First-principles data

the gas-phase dissociative ionization e⁻ + SiF3O → SiF3⁺ + O + 2 e⁻ by PBE0-D3(BJ)//ωB97X-D3(BJ) (remark: not checked against measurements) -> thermochemical threshold at 0 K 14.04 eV
Y atom inserted into amorphous InGaZnO4, defect charge +3, E_F at mid-gap, mean over cells (lowest-energy site in each) by r2SCAN+rVV10 on r2SCAN geometries (remark: not checked against measurements; a learned potential made the glass) -> E_sol vs. bulk Y -8.64 eV, formation energy with μ_Y set to the energy of an isolated Y atom -12.97 eV
PH adsorbed on Ru/Si-terminated CsCl-type RuSi(110) by r2SCAN+rVV10//rev-vdW-DF2 (remark: the same calculation in rev-vdW-DF2 missed its lab check) -> ΔE_f [PH3(g)/H2(g) reference] -0.95 eV
gas-phase dissociative ionization e⁻ + B(NMe2) → B⁺ + NMe2 + 2 e⁻ by ωB97M-V//ωB97X-D3(BJ) (remark: not checked against measurements) -> thermochemical threshold at 0 K 13.50 eV
F⁺ fragment ion production via e⁻ + SiFClBr → SiClBr + F⁺ + 2e⁻ in the gas phase by r2SCAN-D4//ωB97X-D3(BJ) (remark: not checked against measurements) -> thermochemical threshold at 0 K 22.41 eV
amorphous InGaZnO4, O atom (bonded to 1 In, 2 Ga and 1 Zn; 3.44 Å from the defect) at an O vacancy holding one H (charge +1; as H on metal; the missing O was bonded to 3 In and 1 Ga; nearest metals In at 1.9 Å, In at 2.1 Å, Ga at 2.4 Å, In at 2.4 Å and Ga at 3.3 Å) by HSE06 on r2SCAN geometries (remark: such values missed their lab check; a learned potential made the glass; includes a lasting rearrangement of the glass) -> ¹⁷O QCC (C_Q) 2.89 MHz
cadmium sulphide (CdS) in P63mc, (10-10) inversion domain boundary with the IDB* structure, compressed by 3% perpendicular to the plane, with the work term for that constant stress included, periodic images 28 Å apart by TASK on r2SCAN geometries (remark: not checked against measurements; a shift away from the gap comes only from the repetition) -> theoretical bandgap narrowing -0.024 eV, valence band edge shift with respect to the perfect crystal 0.004 eV, conduction band offset relative to the perfect crystal (positive upward) 0.027 eV
aluminum (Al) in Fm-3m, (100) surface plane, non-reconstructed by DFT (PBEsol) (remark: not checked against measurements) -> surface energy 1.10 J/m2; vs measured: Al (Fm-3m): mean surface energy = 1.14 J/m² (at 23-32% of melting temperature, possibly oxidized surface, void annealing)
gas-phase dissociation SiMe(NCO) → Si(NCO) + CH3 by B2GP-PLYP-D3(BJ)//ωB97X-D3(BJ) (remark: not checked against measurements) -> bond strength (BDE, 0 K) 3.04 eV
O-site N in amorphous Ga-Zn mixed oxide ([Ga]:[Zn] = 2:1), site: O, original coordination: 3 Ga (1.85, 1.90, 1.90 Å), Fermi level: CBM, reference states: ½N2 and ½O2 by HISS (remark: a learned potential made the glass; not checked against measurements, and a related check on crystals missed; one site in one model) -> energy required to form the defect in charge state +1 6.38 eV, energy required to form the defect in charge state -1 2.35 eV
substitutional N at the O site in a-InGaZnO with In:Ga:Zn = 4:1:1, O site with Zn–O = 2.02 Å and In–O = 2.16, 2.16, 2.39 Å before defect formation by HSE06 (relaxed in HSE06) (remark: a learned potential made the glass; not checked against measurements, and a related check on crystals missed; one site in one model) -> donor level (+1/0) below E_c 0.80 eV, acceptor level (0/−1) below E_c 0.64 eV, transition level (+1/−1) above E_v 1.51 eV, donor level (+1/0) above E_v 1.43 eV, acceptor level (0/−1) above E_v 1.59 eV
ruthenium (Ru) in P63/mmc, interstitial H (H_i) diffusion, tunneling neglected, along the fastest direction [001] by r2SCAN + harmonic transition-state theory (remark: this method missed its lab check on activation energies) -> common logarithm of the diffusion constant in m² s⁻¹ at 100 °C -13.9, common logarithm of the diffusion constant in m² s⁻¹ at 400 °C -10.5, common logarithm of the diffusion constant in m² s⁻¹ at 800 °C -8.9, effective activation energy of diffusivity, −k_B d(ln D)/d(1/T), at 400 °C 0.57 eV, log₁₀[D₀/(m² s⁻¹)] at 400 °C -6.2
a-Al2O3 (7.2 OH/nm²), reaction O-H* + GaCl3 → O-GaCl2* + HCl at a full inhibitor layer of (dimethylamino)trimethylsilane (bound by SiMe3(NMe2) + H* → SiC3H9* + C2H7N; 2.7 per nm²), less one molecule per cell,, supercell area 1.11 nm², p_gas = 10 Pa by transition-state theory on r2SCAN+rVV10 (remark: not checked against measurements; from a constrained structure, not a true saddle; one patch of a glass that a learned potential made; the slab has a lower form; the true top may be higher; with estimated vibrations) -> log₁₀ of the net reaction rate per surface site (s⁻¹) at 150 °C, side reactions ignored -1.6, log₁₀ of the net reaction rate per surface site (s⁻¹) at 250 °C, side reactions ignored 1.2, log₁₀ of the net reaction rate per surface site (s⁻¹) at 350 °C, side reactions ignored 3.1
V2B3 in Cmcm, (001) top surface, current along [100], single crystal with fully diffuse surfaces by r2SCAN + a Boltzmann size-effect model (remark: not checked against measurements; its bulk resistivity comes from a calculation that missed its lab check) -> resistivity at 295 K for a film thickness of 5 nm 26.9 μΩ·cm, resistivity at 295 K for a film thickness of 10 nm 19.8 μΩ·cm, resistivity at 295 K for a film thickness of 20 nm 16.1 μΩ·cm
silicon-I, S-vacancy complex, net spin moment: 1 μB for charge +1, 0 μB for charge 0 by hybrid DFT (HSE06) (remark: the spin is unsure) -> donor level (+1/0) above E_v 0.57 eV, donor level (+1/0) below E_c 0.57 eV
BH3 adsorbed on Mo(110) precovered with 2.9 (CH3)3CN per nm², 1.75 nm² cell by optB88-vdW//rev-vdW-DF2 (remark: the same calculation in rev-vdW-DF2 missed its lab check on clean surfaces; the clean surface's cell may differ in width) -> weakening of adsorption relative to the clean surface (positive if weaker) 0.08 eV
bare Cu2O(111), reaction Cu(hfac)* + H* (on O) → Cu vacancy holding 1 H + Cu(hfac)(g) at a top Cu atom (originally bonded to 1 O), 1.24 nm² cell by RPBE//r2SCAN+rVV10 (remark: not checked against measurements; its electronic state is in doubt) -> desorption energy of the volatile etch product 0.93 eV
Ru(EtCp)2 adsorbed on bare NiAl(110), molecularly adsorbed at 1.08 per nm² by r2SCAN+rVV10 -> total Bader charge summed over the adsorbate atoms, net of nuclear charge -0.07 e, change in work function on adsorption (ΔΦ) -0.69 eV
polar orthorhombic (Pca21) ZrO2 with Ce on 6.25% of the cation sites, (111) film, +3% biaxial strain, Zr30Ce2O64 SQS cell, single domain, axis 1 = long axis, axis 3 ∥ P (fluorite reference) by r2SCAN+rVV10 (remark: not checked against measurements) -> C44 69 GPa, C55 32 GPa, C66 75 GPa
the aqueous cleavage of the Si-As bond of SiH2(OH)-AsH2 (a cluster model of arsenic-doped silicon) by HF2⁻, 3 further explicit waters, etchant at 1 mol/L, associative path by PBE0-D3(BJ)/SMD//B3LYP-D4 (remark: this method missed its lab check; the change with temperature is unreliable) -> log10 of the Eyring rate constant per bond (s⁻¹) at 80 °C and 1 M etchant 4.5
initially bare Ge(100), with buckled dimers (p(2×2)), after adsorbing 12.5 O per nm², reaction 1/2 O2(g) → O(surface), 1.28 nm² cell by r2SCAN+rVV10 (remark: this method missed its lab check on metals; a rebuilt layer, which a real surface needn't reach) -> coverage-averaged reaction energy, 0 → this coverage -2.79 eV, interval-averaged reaction energy (coverage from 9.4/nm² to the current coverage) -2.71 eV
YCoIn5 in P4/mmm, r2SCAN-relaxed structure by hybrid DFT (HSE06) -> average Fermi velocity 8.75 ×10⁵ m/s
a-In–Ga–Zn–O with cation ratio In:Ga:Zn = 2:2:1, O atom (bonded to 3 Ga; 2.53 Å from the defect) at interstitial H (charge -1; as H on metal; nearest metals In at 2.0 Å, Ga at 2.1 Å, In at 2.2 Å, Ga at 2.6 Å and Ga at 3.0 Å) by HSE06 on r2SCAN geometries (remark: such values missed their lab check; a learned potential made the glass; usually not the lowest form at this charge) -> ¹⁷O QCC (C_Q) 6.47 MHz
monoclinic hafnia in P21/c, Hf-site W by hybrid DFT (HSE06) (remark: a charge may not be stable; a further charge may be stable) -> lowest thermodynamically stable charge state -2 e
Cl-adsorbed Ir(111) (θ = 5.2 Cl/nm², initially adsorbate-free surface), removal of one surface atom as IrCl3(g), 0.76 nm² surface cell by r2SCAN+rVV10 (remark: not checked against measurements; an upper bound) -> removal energy at the easiest site found, with any ligands taken from the surface 7.97 eV
substitutional Fe on the Mo site next to S vacancy in freestanding 2H-MoS2 monolayer by hybrid DFT (HSE06) (remark: such sites, shapes and spins missed their lab check) -> separation between the Fe atom and its closest neighbour, S, for q = +1 2.25 angstrom, Bader (QTAIM) charge of the Fe atom, q = +1 0.86 e, total magnetic moment (spin only) in charge state 0 2 μB, separation between the Fe atom and its closest neighbour, S, for q = 0 2.25 angstrom, Bader (QTAIM) charge of the Fe atom, q = 0 0.87 e, separation between the Fe atom and its closest neighbour, S, for q = -1 2.24 angstrom
Si–As pair (neutral atoms, isolated), lowest-energy electronic solution found, vs. two non-interacting atoms by scalar-relativistic CCSD(T) (remark: not checked against measurements) -> pair potential V(r) at r = 1.1 Å 49.49 eV, pair potential V(r) at r = 1.2 Å 32.40 eV, pair potential V(r) at r = 1.3 Å 20.44 eV, pair potential V(r) at r = 1.4 Å 12.05 eV, pair potential V(r) at r = 1.5 Å 6.254 eV, pair potential V(r) at r = 1.6 Å 2.365 eV
a-In–Ga–Zn–O with cation ratio In:Ga:Zn = 3:1:1, O atom (bonded to 2 In and 1 Ga at 1.82 to 2.23 Å), sample 4, generated by quenching, no defect introduced by LAK on r2SCAN geometries (remark: such values missed their lab check; a learned potential made the glass; the sign means little, as η is near 1) -> ¹⁷O QCC (C_Q) 2.88 MHz
SiF3I on Si-terminated MnP-type RhSi(011), axes b < a < c by RPBE//rev-vdW-DF2 (remark: the same calculation in rev-vdW-DF2 missed its lab check) -> E_ad (negative = bound) 0.21 eV, E_form using HF, SiH4, HI and H2 gases as references -3.77 eV
niobium trialuminide (Al3Nb) in I4/mmm, Al vacancy, Strukturbericht D0_22 by RPBE (remark: the same calculation in r2SCAN missed its lab check on diffusion in compounds) -> effective energy of formation of the defect at 300 °C, stoichiometric crystal 1.75 eV
Mg-Si co-doped wurtzite AlN with 16.7% Mg and 16.7% Si on the cation sites, (0001) film, +1% epitaxial strain, one Al32Mg8Si8N48 SQS supercell by DFT (PBEsol) (remark: the same calculation in r2SCAN+rVV10 missed its lab check) -> ε∞ (E ⊥ c) 4.64, extraordinary component of the high-frequency dielectric tensor, E ∥ c 4.84
scandium-doped β-Ga2O3 (C2/m) at a doping level of 6.3×10²⁰ cm⁻³ (1.67% of the gallium sites), neutral dopants periodically arranged on sites with 6-fold oxygen coordination, undoped lattice constants from r2SCAN, SOC omitted by LAK on r2SCAN geometries (remark: not checked against measurements) -> zone-folding-corrected conduction-band group velocity relative to the undoped band's, at the Fermi level that one electron per dopant would give 0.99, conduction-band unfolding weight at the nominal Fermi energy for one electron per impurity 98 %, Sc-derived fraction of the conduction band (CB) at the nominal Fermi level for one electron per impurity 0.3 %, host CB weight on the substitution site before doping (at E_F for one electron per dopant) 0.9 %